Calculated properties

When an O atom (bonded to 1 Ga at 1.84 Å and 2 In at 2.12 to 2.17 Å; 5.5 Å from the defect's centre; 3.4 Å into the amorphous InGaZnO4 from the other interface) at an O vacancy (charge 0; 6.5 Å into the amorphous InGaZnO4 from the interface) in a stack of amorphous HfO2 on an amorphous InGaZnO4 substrate is calculated with PBEsol ΔSCF on HSE06 geometries (remark: atoms' shifts narrowly missed their lab check; one small model of the interface), the O 1s BE shift (reference: mean peak position inside the amorphous InGaZnO4, defect absent) is -0.06 eV, the O 1s ΔBE (initial-state part, ref. mean BE inside a-InGaZnO4 without the defect) is -0.02 eV and the total minus initial-state O 1s BE shift, both measured from the mean line inside the amorphous InGaZnO4 with the defect absent is -0.04 eV.
We ran rev-vdW-DF2 on MoOCl* dissociation into MoO* and Cl* on Si-terminated Mo3Si(110) with 11.8 preadsorbed O atoms per nm² (A = 1.35 nm²) (remark: the layer has a lower arrangement that the search missed; the barrier may be too high, as the path starts above the reactants' lowest state; the surface itself rearranges; the layer rearranges into a higher form than its reference, and a lower one may exist) and found that its d(Mo–Cl) at the transition state for the bond being cleaved is 3.22 Å, its absolute value of the transition-state imaginary frequency, frozen slab is 84 cm⁻¹, its q_Bader(ads) at the TS is -1.31 e and its zero-point energy contribution to the forward activation barrier is -0.01 eV.
We ran r2SCAN+rVV10 on rescaled r2SCAN geometries on the V_Mo–N complex in Mo2C (space group Pbcn) (N-Mo coordination number 5, off-lattice host C, incl. vacancy formation, μ_N from NH3 with H2 as product, μ_Mo from the pure element) (remark: not checked against measurements) and found that its heat of solution without zero-point correction is 3.14 eV and its dissolution energy with r2SCAN zero-point correction is 2.71 eV.
When CH3O adsorbed on the Ru(0001) surface precovered with 5.9 × 10^14 CH3/cm² (A = 1.02 nm²) is calculated with RPBE//rev-vdW-DF2 (remark: the same calculation in rev-vdW-DF2 missed its lab check on clean surfaces), the E_form (ref. CH4(g), H2O(g), H2(g)) is 1.49 eV and the E_ads − E_ads(clean surface), positive if weaker is 0.31 eV.
We ran HSE06 on r2SCAN geometries on a Ga atom (bonded to 4 O; to 5 O without the defect; 2.19 Å from the defect) at an O vacancy holding one H (charge +1; as H on metal; the missing O was bonded to 3 Ga; nearest metals Ga at 1.7 Å, Ga at 1.9 Å, Ga at 2.2 Å, In at 3.2 Å and Ga at 3.7 Å) in amorphous In-Ga oxide (In:Ga = 1:2) (remark: such values missed their lab check; a learned potential made the glass; includes a lasting rearrangement of the glass) and found that its ⁷¹Ga C_Q is -17.8 MHz.
We ran r2SCAN with HSE06 band edges on interstitial Cl in rutile TiO2 (space group P42/mnm) (in the growth that favours it most, with chemical potentials relative to the elements of -1.2 eV for Cl) (remark: a lower state may be missing; an unsure finite-size correction; the guest may have taken a host atom's site; not checked against measurements) and found that its formation energy (charge +5, Fermi level at VBM) is -1.52 eV.
When the reaction PH2C(CH3)3(g) → PHC(CH3)3* + H* (dissociative adsorption; PHC(CH3)3 goes to the Al atom and H to the As atom) at two bonded surface atoms (bare Al and bare As) on clean (110) surface of AlAs (simulation cell of area 1.36 nm²) is calculated with transition-state theory on RPBE//r2SCAN+rVV10 (remark: r2SCAN+rVV10 missed its lab check on barriers), the lg(k/s⁻¹) for passage over the barrier from the adsorbed state at 400 °C is 3.3, the lg(k/s⁻¹) for passage over the barrier from the adsorbed state at 550 °C is 5.1 and the lg(k/s⁻¹) for passage over the barrier from the adsorbed state at 700 °C is 6.3.
When Hf-site Sc in polar orthorhombic HfO2 (space group Pca21) (N↑ − N↓ equivalent to 2 μB at q = +1 and 1 μB at q = 0) is calculated with HISS + one-dimensional multiphonon theory with HSE06 coupling (remark: the same atoms are lower as another defect; near or past the s-wave limit, so it only shows fast capture; such values missed their lab check badly, and real capture can be far faster), the direct MPE hole capture cross section at 300 K (initial charge 0) is 2.3e-14 cm².
When an ordered monolayer of the phosphonic acid C6H7O3P (R-PO(OH)2 → RPO3H* + ½ H2, R = phenyl) on bare NiAl(110) (3.46 molecules per nm², 2 per cell) is calculated with rev-vdW-DF2, the average number of bonds to the surface is 2 per molecule and the average O(molecule)–Al(surface) bond distance is 1.90 Å.
We ran DD-r2SCAN on a pair made of a Ga vacancy and Ga-site Zr in β-Ga2O3 (Ga sites: CN = 4 to O, d_avg = 1.84 Å, and CN = 4 to O, d_avg = 1.84 Å, M = 2 μB (q = 0), 1 μB (q = -1)) (remark: it has rearranged away from the named sites; one charge is never the lowest (negative U); the host also self-traps holes; such values missed their lab check) and found that its vertical optical emission energy, defect to valence band, charge -1 before capture is 1.36 eV and its optical ionization energy (vertical) for hole detrapping from charge 0 is 4.14 eV.
We ran r²SCAN on a pair made of Zr-site Ta and Zr-site La in monoclinic ZrO2 (space group P21/c) (lowest-energy configuration for each charge state) (remark: not checked against measurements) and found that its relaxation volume at charge -1, Fermi level at the top of the valence band is 11.0 Å^3 and its ΔV_rel (q = -1, E_F = E_C) is 10.9 Å^3.
When an N atom (bonded to 4 Ga at 1.86 to 2.01 Å; 3.2 Å from the defect's centre; 6.1 Å into the GaN from the interface at the N face (000-1) of GaN) at an N vacancy (charge +3; 6.2 Å into the GaN from the interface at the N face (000-1) of GaN) in a stack of commensurately strained Al0.25Ga0.75N on (0001) GaN is calculated with r2SCAN ΔSCF on HSE06 geometries (remark: atoms' shifts narrowly missed their lab check; one small model of the interface; the alloy is an ordered stand-in), the N 1s XPS peak shift towards higher binding energy from the mean peak position inside defect-free GaN is 1.22 eV.
We ran RPBE on r2SCAN geometries on Pd-site Co in Pd2Si (space group P-62m) (most stable of the symmetry-inequivalent sites, chemical-potential limits from the pure elements or the onset of spontaneous vacancies, other compounds neglected) (remark: not checked against measurements) and found that its dissolution energy of Co from bulk Co (Pd-rich) is 0.70 eV and its dissolution energy of Co from bulk Co (Si-rich) is -0.29 eV.
We ran r2SCAN+rVV10 on the etch reaction SnF4(s) + 2 Hacnac(g) → SnF2(acnac)2(g) + 2 HF(g) (acnac = 4-iminopent-2-en-2-olate) of bulk SnF4 crystal (space group I4/mmm) and found that its overall reaction energy, normalized per atom removed is 1.03 eV.
When the aqueous cleavage of the Si-Si bond of SiF3-Si(SiH3)2GeH3 (a cluster model of SiGe) by water (3 further explicit waters, in pure water, associative path) is calculated with r2SCAN-D4/SMD//B3LYP-D4 (remark: this method missed its lab check), the largest free energy barrier at 25 °C measured from the reactants or any preceding minimum is 66.0 kJ/mol and the log10 of the pseudo-first-order Eyring rate constant per bond in s⁻¹ at 25 °C in pure water is 1.2.
We ran r²SCAN on TaAl3 (space group I4/mmm) (D022 structure, in biaxial tension in (100), equal strains in the plane, free along its normal) and found that its average in-plane true stress at 0.8% biaxial strain is 2.31 GPa, its average in-plane true stress at 2% biaxial strain is 5.44 GPa, its average in-plane true stress at 4% biaxial strain is 9.90 GPa, its average in-plane true stress at 6% biaxial strain is 13.3 GPa and its average in-plane true stress at 8% biaxial strain is 15.7 GPa.
When the etch step (*O)2SiF(OH) + HCl(g) → (*O)2SiClF + H2O(g) (HCl replacing OH) on amorphous SiO2 (4.1 OH/nm²) (initial bond lengths at one Si site: Si–F 1.59 Å, Si–O 1.59, 1.61, 1.63 Å, cell area 1.45 nm²) is calculated with r2SCAN+rVV10 (remark: this method missed its lab check on barriers; one patch of a glass that a learned potential made; one site of one small amorphous model; the reference surface relaxed to a lower form; the surface is metastable, as it has a lower form), the reaction barrier with respect to the adsorbed reactant is 0.92 eV.
When an S vacancy near the interface of amorphous SiO2 on monolayer MoS2 (1.5 Å into the monolayer MoS2 from interface 1, at a site bonded to 3 Mo, Fermi level at the VBM of monolayer MoS2, against orthorhombic S8) is calculated with HISS (remark: one site in one model; not checked against measurements), the formation energy (q = +1) is 3.21 eV and the formation energy (q = 0) is 3.16 eV.
When B on C's site next to Ge on C's site in C (space group Fd-3m) (charge 0, spin 1/2, about C3v symmetry) is calculated with DD-PBE0 on HSE06 geometries, the net unpaired spin on all boron atoms combined is 0.28 electrons, the net unpaired spin on all carbon atoms combined is 0.53 electrons and the net unpaired spin on all germanium atoms combined is 0.18 electrons.
When a pair made of an O interstitial and In-site Mo in c-In2O3 (charge 0, spin 1/2, on the In site with 6 O at a mean 2.19 Å, about C1 symmetry, nucleus: In with 6 O at 2.09 to 2.20 Å, 3.89 Å from the atom with the most spin) is calculated with HSE06 (remark: the isotropic part lacks core polarization), the smallest-magnitude principal component of the indium-115 hyperfine interaction is 64.9 MHz, the ¹¹⁵In A-tensor principal component (middle in magnitude) is 65.0 MHz and the largest-magnitude principal component of the indium-115 hyperfine interaction is 71.8 MHz.
We ran r2SCAN-D4//ωB97X-D3(BJ) on gaseous MnCp(CO)(CNMe) (name: carbonyl(cyclopentadienyl)(methyl isocyanide)manganese) (remark: the singlet is spin-contaminated, so the true gap may differ much; a ground state's spin is unsure) and found that its ΔE(triplet → singlet) excluding zero-point energy is 0.23 eV.
We ran G0W0@ωB97X-D3(BJ)//ωB97X-D3(BJ) on gaseous SnCl4(thf) (name: tetrachloro(tetrahydrofuran)tin) (remark: not checked against measurements) and found that its binding energy of occupied level 20 counted down from the HOMO, degenerate levels counted once is 24.7 eV, its binding energy of occupied level 21 counted down from the HOMO, degenerate levels counted once is 24.9 eV, its binding energy of occupied level 22 counted down from the HOMO, degenerate levels counted once is 25.6 eV, its binding energy of occupied level 23 counted down from the HOMO, degenerate levels counted once is 25.9 eV and its binding energy of occupied level 24 counted down from the HOMO, degenerate levels counted once is 33.0 eV.
When the reaction O-Al(iBu)2* + H2O → O-Al(iBu)(OH)* + isobutane (co-reactant's ligand exchange; following O-H* + Al(iBu)3 → O-Al(iBu)2* + isobutane; the grafted Al is bonded to one O and one OH of the surface) on hydroxylated Al2O3(0001) of the α phase, with 15.3 bridging OH groups per nm² (simulation cell of area 1.37 nm²) is calculated with RPBE//r2SCAN+rVV10 (remark: r2SCAN+rVV10 missed its lab check on barriers), the ΔE‡ relative to the adsorbed reactants is 0.75 eV, the ΔE‡ relative to separated reactants is 0.51 eV and the reverse activation barrier E_a,r with respect to the adsorbed products is 2.43 eV.
When thermal ALD of Co on Co(0001) from CoCp2, then O2, then NH3 (doses: 10 Pa for 2 s then 100 Pa for 10 s then 100 Pa for 10 s, with 5 s purges) is calculated with a mean-field microkinetic model on optB88-vdW//rev-vdW-DF2 (worse than guessing on published processes) (remark: this model missed its lab check; the model has no sink for the precursor's carbon, so any that stays limits growth), the lower bound of the atomic layer deposition temperature window, scanned over 50–400 °C is 325 °C.
When O on N's site with added H near the interface of Al2O3 on GaN(0001) (depth 6.2 Å in the GaN, N-polar (000-1) face against Al2O3, interface 2) is calculated with r²SCAN (remark: one site in one model; one charge is only metastable; the passivant doesn't stay bonded at the defect; the same calculation in HSE06 missed its lab check), the ε(+2/+1) − E_VBM, GaN is 2.69 eV.
When initially bare Ir(111), after adsorbing 7.9 O per nm² (0.76 nm² cell) is calculated with r2SCAN+rVV10, the number of back bonds broken in the simulation cell is 0.
We ran RPBE-D3//r2SCAN+rVV10 on ZrCp(NMe2)3 adsorbed on Ge(100)-(2×1), with one H on each dimer atom (associative (non-dissociative) adsorption at 0.78 nm⁻²) (remark: not checked against measurements; at best metastable, as a reacted form is lower in r2SCAN+rVV10) and found that its energy of adsorption, negative when adsorption is favorable is -0.64 eV.
We ran HSE06 on a pair made of C-site O and antisite C on the Si sublattice in zinc-blende SiC (3C polytype, charge +1, spin 1/2, about C3v symmetry, nucleus: C with 3 C at 1.56 Å, part of the defect and with the most spin) and found that its ¹³C hyperfine A-tensor eigenvalue closest to zero is 31.6 MHz, its middle principal component of the carbon-13 HFC tensor (ordered by magnitude) is 31.6 MHz, its largest-magnitude principal component of the carbon-13 HFC tensor is 171 MHz and its core contribution to A_iso(¹³C) is -56.2 MHz.
When migration of the Cl interstitial in Ta2AlC (space group P63/mmc) (at the highest saddle for in-plane diffusion in (001), Cl coordinated by 3 Al, 3 Ta and 1 C, host Al displaced off lattice sites) is calculated with r²SCAN (remark: rough, from a coarse k-mesh), the Ω_rel is 14.3 Å^3.
When adsorbed CN on Rh(100) is calculated with rev-vdW-DF2, the nearest-neighbour C_ads–Rh_surf distance is 2.00 Å, the nearest-neighbour N_ads–Rh_surf distance is 2.10 Å and the r(C–N) within the adsorbate is 1.27 Å.
We ran r2SCAN+rVV10 on the reaction Si-CH3 + H2S → Si-SH + CH4 of one molecule with one Si-CH3 bond in porous organosilicate glass (SiCOH) with two methyl groups to three Si (modelled as Si27C18O45H54) (at one 1.84 Å bond picked for a low transition state, with the attacked Si bonded to 3 O and 1 C, and the leaving C to 3 H and 1 Si at angles of 111°, 111° and 111° to the bond, at the transition state) (remark: the glass is a bond-switching model) and found that its imaginary wavenumber ν̃‡ with the spectator glass atoms fixed is 603 cm⁻¹, its separation between the Si under attack and the departing C is 2.18 Å, its internuclear distance r between the attacked silicon and the sulfur of the attacking molecule is 2.61 Å, its interatomic distance between the reacting molecule's S and the migrating H is 1.85 Å and its distance d(C–H) between the leaving and transferred atoms is 1.27 Å.
When HfN (space group Fm-3m) (under [111] uniaxial tensile stress) is calculated with r²SCAN, the minimum phonon frequency over q-points commensurate with a small supercell at a tensile strain of 15% (excluding acoustic modes at Γ, imaginary given as negative) is 2.24 THz and the minimum phonon frequency over q-points commensurate with a small supercell at a tensile strain of 17.5% (excluding acoustic modes at Γ, imaginary given as negative) is 1.83 THz.